DFT results

TiGaB in P-6m2
functional: r2SCAN meta-GGA
volume: 12.2 Å³ per atom

BaSrAg in I4mm
functional: GGA-PBEsol
bulk modulus: 19 GPa